Q: What does PET-OMat-S (machine-learned potential) give for GeSiN$_2$O (P2$_1$) (+2.25% biaxial strain in the (100) plane, other dimensions held)?
A: The energy relative to the unstrained cell is 10.95 meV/atom and the mean in-plane stress, positive in tension is 5.870 GPa.

Task: estimate the PET-MAD-S 1.6 (machine-learned potential) result for LuS (P6$_3$/mmc).
Answer: bulk modulus 102 GPa

Task: estimate the DFT-LDA result for ordered MoSe$_{1.25}$S$_{0.75}$ (Cm) (+1% uniaxial strain along [010], other dimensions held) (remark: doubtful).
Answer: mean electron effective mass 0.70 electron masses

Task: estimate the LAK result for ordered In$_{0.5}$Ga$_{0.5}$Se (P$\bar{6}$m2) (remark: doubtful: it includes the strain energy of another functional's geometry).
Answer: formation energy -0.68 eV per atom

Q: What does DFT (PBEsol) give for Li5AgO2S (P4/mmm)?
A: The volume is 12.9 Å³ per atom.

Q: What does DFT (PBE) give for TaSi4C5 (P3m1)?
A: The density is 5.202 g/cm³, the mean distance to the nearest neighbour is 1.922 Å, the lattice constant a is 3.142 Å, the lattice constant c is 13.19 Å and the mean distance from the Ta site to its 4 nearest neighbours is 2.077 Å.

Task: estimate the DFT (PBE) result for SrSnN2 (P4/nmm).
Answer: calculated smallest direct gap 0.816 eV

Q: What does DFT-LDA give for ordered Ge$_{0.1}$Si$_{0.9}$ (R3m) (+1.5% biaxial strain in the (0001) plane)?
A: The volume is 20.5 Å³ per atom.

Task: estimate the DFT (PBE) result for MgI2O6 (P21) (+4.5% shear strain between [010] and [001]).
Answer: mean distance to the nearest neighbour 1.861 Å, shortest distance from Mg to its first shell of neighbours 2.041 Å and longest distance from Mg to its first shell of neighbours 2.183 Å

Task: estimate the DFT (PBEsol) result for a two-dimensional structure of PtSTe.
Answer: mean distance to the nearest neighbour 2.512 Å, height between the outermost atoms 3.075 Å, lattice constant a 3.545 Å and mean distance from the Pt site to its 6 nearest neighbours 2.570 Å

Q: What does DFT (PBEsol) give for SnGe$_3$Si$_2$N$_8$ (Imm2) (-2% biaxial strain in the (001) plane)?
A: The lattice constant a is 5.680 Å, the lattice constant b is 5.721 Å, the lattice constant c is 8.397 Å, the density is 6.144 g/cm³, the mean distance to the nearest neighbour is 1.907 Å and the shortest distance from Si to its first shell of neighbours is 1.878 Å.

Task: estimate the DFT (PBEsol) result for a sheet of In3GaSe3S (-1.5% biaxial strain in its plane) (remark: without LO-TO splitting).
Answer: highest zone-center phonon frequency 306 cm⁻¹